First-principles data

HSE gives a manganese interstitial in hexagonal BN (remark: a lower state may be missing; this method missed its lab check on levels) an emission linewidth at 300 K for electron capture by the +2 charge state of 0.53 eV.
transition-state theory on rev-vdW-DF2//r²SCAN+rVV10 predicts that the reaction [C4H9S]* + MoCl5 → Cl* + [C4H9S]MoCl4 at a full inhibitor layer of butanethiol (bound by BuSH + OH* → C4H9S* + H2O; 4.1 per nm²) on amorphous MoO3, OH coverage 4.1 nm⁻² (native MoOx model) (1.46 nm² periodic slab, gas held at 10 Pa) (remark: not checked against measurements; a lower path may exist; from a constrained structure, not a true saddle; one patch of a glass that a learned potential made; with estimated vibrations) has an Arrhenius Ea of the reaction from the adsorbed state at 400 °C of 1.43 eV, a log10 of the first-order rate constant for reaction of the adsorbed species, in s⁻¹, at 400 °C of 1.7 and a log10 of the fraction of impinging molecules that react at 400 °C of -10.8.
r²SCAN+rVV10 predicts that a free-standing (0001) film of 8 cation layers cut from α (corundum, R-3c) Al2O3 (indexed on a 4.8 × 4.8 × 13.0 Å cell, with 1 × (O replaced by NH) on each face per 20 Å² cell) (remark: not checked against measurements; sensitive to the arrangement of H; the k-mesh can miss a band edge) has a two-surface average ionization energy (IE) of 5.33 eV, an electron affinity E_vac − EC (avg. of both sides) of 0.89 eV and a calculated band gap (counting any surface states) of 4.44 eV.
r²SCAN+rVV10 gives the reaction PCl3 → PCl2* + Cl* (opening one of the surface's Si-O bonds) on dried a-SiO2 with strained, exposed Si sites and 1.4 free OH/nm² (1.45 nm² supercell) (remark: this method missed its lab check on barriers; one patch of a glass that a learned potential made; the slab has a lower form) an ETS − EIS, with the adsorbed state as initial state (IS) of 0.43 eV and an ETS relative to the separated reactants of -0.16 eV.
r²SCAN+rVV10 predicts that one Cr atom on a free-standing 1H-MoTe2 sheet with an isolated Mo vacancy (adatom at its adsorption site, supercell with 62 sheet atoms) has an energy of the highest occupied state referenced to the atom-side vacuum level of -4.64 eV and a lowest unoccupied level relative to vacuum on the atom side of -4.18 eV.
GGA-PBEsol gives polar orthorhombic (Pca21) ZrO2 with Mg on 3.12% of the cation sites and compensating vacancies on 1.56% of the O sites ((001) film at -2% biaxial strain, one quasi-random Zr31MgO63 cell, uniform polarization reversal with the polar and spacer layers swapping roles) (remark: the same calculation in r2SCAN+rVV10 missed its lab check; real films switch at far lower fields) an Ec,int from the path's maximum slope, forward direction of 8.4 MV/cm and an intrinsic coercive field for backward switching, from the steepest slope of the energy path of 6.6 MV/cm.
PBE0-D3(BJ) predicts that gaseous SnPh4 has a molecular dipole of 0.01 D, a HOMO energy, E_HOMO of -7.12 eV, a calculated energy difference between the LUMO and the HOMO of 6.47 eV, a ZPVE of 951.4 kJ/mol, a standard molar entropy at 298 K of 655 J/(mol K) and a harmonic wavenumber of the most intense infrared absorption of 723 1/cm.
RPBE ΔSCF on r²SCAN+rVV10 geometries gives an F atom (bonded to 3 Mo of the surface) of adsorbed atomic F on clean Mo(110) (θ = 0.89 nm⁻²) (remark: not checked against measurements) a BE(F 1s) + Φ(adsorbate-free surface) − BE(F 1s, F bonded to H in HF gas) of -5.27 eV.
LAK on r²SCAN geometries gives an O atom (bonded to 1 In, 1 Ga and 2 Zn at 1.84 to 2.27 Å) in amorphous In-Ga-Zn-O (In:Ga:Zn = 2:1:2) (defect-free quenched configuration #1) (remark: such values missed their lab check; a learned potential made the glass) an oxygen-17 quadrupolar coupling C_Q of -3.77 MHz.
r²SCAN gives an O atom (bonded to 3 Ga and 1 Zn; 3.51 Å from the defect) at an O vacancy (charge +2; the missing O was bonded to 2 Ga and 2 Zn; nearest metals Ga at 1.8 Å, Zn at 2.3 Å, Zn at 2.6 Å, Ga at 2.6 Å and Zn at 3.0 Å) in amorphous gallium zinc oxide with an atomic Ga:Zn ratio of 2:1 (remark: not checked against measurements; a learned potential made the glass; includes a lasting rearrangement of the glass; without the cell's charged background, about 0.2 eV higher per unit of positive charge; with the core hole its sign may differ) an initial-state O 1s core-level binding energy shift relative to the O average in the defect-free film of 0.06 eV and a defect-induced initial-state shift in the O 1s binding energy of the same atom of -0.01 eV.
r²SCAN+rVV10 predicts that the P21/c monoclinic phase of Hf0.5Zr0.5O2 with Sm dopants at 18.8% of cation sites and charge-neutralizing O vacancies at 4.69% of sites (unstressed, disorder represented by a single Hf13Zr13Sm6O61 quasirandom cell) (remark: not checked against measurements) has a short lattice constant of the pseudocubic cell of 5.212 angstrom, a bpc (apc ≤ bpc ≤ cpc) of 5.233 angstrom and a longest pseudocubic lattice constant of 5.348 angstrom.
GGA-PBEsol predicts that beta-MoB (remark: not checked against measurements) has an areal ballistic conductance for transport normal to the (001) plane of 1.25 ×10¹⁵ S/m², an areal ballistic conductance for transport normal to the (100) plane of 0.942 ×10¹⁵ S/m², an areal ballistic conductance for transport normal to the (010) plane of 1.01 ×10¹⁵ S/m², an areal ballistic conductance for transport normal to the (110) plane of 0.960 ×10¹⁵ S/m², an areal ballistic conductance for transport normal to the (101) plane of 1.07 ×10¹⁵ S/m² and an areal ballistic conductance for transport normal to the (011) plane of 1.20 ×10¹⁵ S/m².
RPBE gives NH2/O-terminated TiN(111), O filling the next N layer, one in three O bearing H (coverage 1.08 per nm², reacted: NH3 (with H from the surface, unbound)) (remark: not checked against measurements; an idealized termination; other products may be lower) an energy of reactive adsorption from the gas phase, negative for exothermic adsorption of -3.16 eV.
B2GP-PLYP-D3(BJ)//ωB97X-D3(BJ) predicts that dissociative ionization of gaseous TaO2Br into TaOBr + O⁺ + 2 e⁻ by electron impact (remark: not checked against measurements; a ground state's spin is unsure) has a thermochemical threshold at 0 K of 20.76 eV.
r²SCAN + Boltzmann transport with a constant mean free path gives La4C2Cl5 (space group Immm) (r2SCAN-relaxed structure, a < b < c) (remark: this method missed its lab check; without dispersion, so weakly bound layers or chains may lie too far apart; a component's sign depends on the scattering that is assumed; may not be converged; so anisotropic that a polycrystal's value can lie far from the mean; numerically unsure, as it hardly conducts in one direction) an ordinary Hall coefficient R0 at 295 K in a weak field parallel to a (negative for electron-like carriers) of 26.4 ×10⁻¹⁰ m³/C, an ordinary Hall effect (OHE) coefficient in a weak b-axis magnetic field at 295 K (negative for electrons) of -31.9 ×10⁻¹⁰ m³/C, an ordinary weak-field Hall coefficient at 295 K with the field along the c axis (negative for electron-like carriers) of -11.8 ×10⁻¹⁰ m³/C and a directionally averaged low-field Hall coefficient R0 at T = 295 K of -5.75 ×10⁻¹⁰ m³/C.
harmonic transition-state theory on r²SCAN+rVV10//rev-vdW-DF2 predicts that the reaction CH3C(CH2)CH2* → tmm* + H* on Mo/N-terminated β-Mo2N(001) (tmm: trimethylenemethane) (remark: the same calculation in rev-vdW-DF2 missed its lab check on barriers) has a log10 of the forward rate constant in s⁻¹ at 200 °C of 10.4, a log10 of the forward rate constant in s⁻¹ at 300 °C of 10.8 and a log10 of the forward rate constant in s⁻¹ at 400 °C of 11.1.
r²SCAN predicts that a boron interstitial in Ni3Al (space group Pm-3m) (ground-state site, B–Ni coordination number 6, boron uptake from B2H6 with H2 evolution) (remark: not checked against measurements; run without spin, though r2SCAN would give the crystal moments) has a solution energy without ZPE correction of -0.73 eV and a ZPE-corrected solution energy of -1.04 eV.
scalar-relativistic r²SCAN predicts that the Sb + I system (two neutral atoms in free space) (lowest-energy state found, separate α and β spatial orbitals) has a net number of unpaired spins at a separation of 1.5 Å of 2, a net number of unpaired spins at a separation of 1.6 Å of 2, a net number of unpaired spins at a separation of 1.8 Å of 2, a net number of unpaired spins at a separation of 2 Å of 2, a net number of unpaired spins at a separation of 2.2 Å of 2 and a net number of unpaired spins at a separation of 2.4 Å of 2.
HISS gives an undercoordinated C site (three Si neighbors, one dangling bond) to which H has been added near the boundary between SiO2 and the polar planes of 4H-SiC (0.9 Å inside 4H-SiC from interface 2, SiO2/4H-SiC on the (000-1) C face) (remark: one site in one model; a lower structure may be missing; the same calculation in HSE06 missed its lab check) an E_bind of H (isolated-atom reference, positive = stable against loss of the atom), same charge 0 with and without the atom of 4.48 eV, a hydrogen binding energy referenced to the isolated atom (εF = E_VBM of 4H-SiC, positive if favorable) of 4.48 eV, a binding energy relative to an isolated H atom with the Fermi level at midgap of 4H-SiC (positive = bound) of 4.48 eV and an energy released on binding a free H atom with the Fermi level at the bottom of the 4H-SiC conduction band of 3.07 eV.
scalar-relativistic Hartree-Fock gives the V + Te system (two neutral atoms in free space) (lowest-energy state found, with respect to the isolated atoms) (remark: not checked against measurements) an interaction energy ΔE_int at 2.2 Å of 0.185 eV.
r²SCAN gives a freestanding nanowire (growth direction [001], diameter 0.42 nm) of IrSi (space group Pnma) (modeled as a periodic Ir3Si3 cell of 6 atoms) (remark: partly reconstructed from the ideal cut; magnetic here, unlike the bulk, perhaps spuriously) a maximum magnetic moment per atomic site of 0.35 μB, a min. on-site moment μ_min (negative if antiparallel to μ_max) of 0.01 μB and a sum of local magnetic moments per 6-atom cell of 0.72 μB.
HSE gives wurtzite GaN with 16.7% Ca and 8.33% Nb on the cation sublattice (single-domain, fully relaxed Ga36Ca8Nb4N48 supercell, one special quasi-random structure) (remark: not checked against measurements) a C11 of 265 GPa, a C12 of 119 GPa, a C13 of 103 GPa, a C33 of 253 GPa and a C44 of 70 GPa.
ωB97M-V/C-PCM//B3LYP-D4 with no outer waters gives the aqueous equilibrium [MoO3(OH)]⁻ + C6H5NO2 ⇌ [MoO3(C6H4NO2)(H2O)]⁻ (ligand, in any protonation state: picolinate) (remark: not checked against measurements, and ωB97M-V/SMD's mean absolute error on binding constants is 8.1 log units) a log K at 25 °C of 3.8.
PBEsol ΔSCF on HSE06 geometries gives a Ga atom (bonded to 5 O at 1.84 to 2.11 Å; 6.9 Å into the amorphous InGaZnO4 from the interface) in a stack of a-HfO2/a-InGaZnO4 stack (remark: atoms' shifts narrowly missed their lab check; one small model of the interface) a gallium 2p binding energy minus its average over the interior of the amorphous InGaZnO4 layer of 0.23 eV, an initial-state ΔBE(Ga 2p) vs. mean line in the a-InGaZnO4 interior of 0.20 eV and a core-hole screening contribution to the Ga 2p shift with respect to the average line in the interior of the amorphous InGaZnO4 of 0.03 eV.
HISS + transition-state theory with r²SCAN prefactors gives H_i defect in amorphous In-Ga-Zn oxide, cation ratio In:Ga:Zn = 1:2:1 (mean over samples) (remark: a learned potential made the glass; the activation energy is too high, to judge by measurements) a log10 D (cm²/s) at 100 °C, EF at the CBM, with trapping in charge state -1 of -20.7, a log10 D (cm²/s) at 200 °C, EF at the CBM, with trapping in charge state -1 of -16.6, a log10 D (cm²/s) at 300 °C, EF at the CBM, with trapping in charge state -1 of -13.9 and a log10 D (cm²/s) at 400 °C, EF at the CBM, with trapping in charge state -1 of -12.1.
transition-state theory on r²SCAN+rVV10 (no better than guessing on published processes) gives the initial uptake of Ge2H6 with no inhibitor on bare Si(100), with buckled dimers (p(2×2)) versus amorphous Si2N2O with 1.7 NH2, 3.4 OH and 3.4 NH per nm² (precursor gas at 10 Pa) (remark: this method missed its lab check on sticking probabilities; first steps on ideal surfaces, not a film's selectivity; one patch of a glass that a learned potential made; the slab has a lower form; this approach missed its lab check on selectivity; uptake on Si2N2O is rough) a rate of uptake on bare silicon normalised to that on Si2N2O (log10 of the ratio, 400 °C) of 14.2 and a rate of uptake on bare silicon normalised to that on Si2N2O (log10 of the ratio, 500 °C) of 12.7.
RPBE//rev-vdW-DF2 predicts that the surface reaction Al(CH3)2Cl2_ads → Al(CH3)Cl2_ads + CH3_ads at the Al/Rh-terminated (110) surface of RhAl has an Ea from the adsorbed reactant of 0.44 eV.
PBE0-D3(BJ)//ωB97X-D3(BJ) gives the gas-phase dissociative electron attachment e⁻ + BCl2(OiPr) → BCl(OiPr)⁻ (as loosely held pieces) + Cl (remark: not checked against measurements) a thermochemical threshold at 0 K of 4.19 eV.
PBEsol on rescaled r²SCAN geometries gives a free-standing 0.45 nm thick (100) film of RuAl (space group Pm-3m) (3 atomic layers, both faces Al-terminated) a maximum magnetic moment per atomic site of 0.09 μB, a min. on-site moment μ_min (negative if antiparallel to μ_max) of 0.02 μB and a sum of local magnetic moments per 3-atom cell of 0.13 μB.
ωB97X-D3(BJ) gives the gas-phase protolysis Ru(CH3)Cp(CO)2 + CH3OH → Ru(CH3O)Cp(CO)2 + CH4 a change in entropy from reactants to products at 298 K and 1 bar of -27.4 J/(mol K) and a zero-point energy correction to the reaction enthalpy of -5.6 kJ/mol.
B2GP-PLYP-D3(BJ)//ωB97X-D3(BJ) predicts that the gas-phase dissociative electron attachment e⁻ + GeClBr → GeBr + Cl⁻ (remark: not checked against measurements) has a thermochemical threshold at 0 K of 0.48 eV.
HSE06 on r²SCAN+rVV10 geometries gives polar orthorhombic (Pca21) HfO2 with Sr on 6.25% of the cation sites and compensating vacancies on 3.12% of the O sites, with the dopants filling adjacent cation planes in turn, normal to the polar phase's b axis (Pbcm-mediated uniform switching, O displaced through the metal planes, Hf30Sr2O62 supercell, no external stress) (remark: not checked against measurements) an activation barrier for ferroelectric switching of 226.3 meV per formula unit.